Calculated properties

## ZrTiClF5 (I4mm)
PBEsol results
remark: not the ground state; doubtful: the cell and its end members may not have kept one structure
energy relative to the composition-weighted average of ZrTiF6 and ZrTiCl6 in their Fm-3m forms: 25.50 meV/atom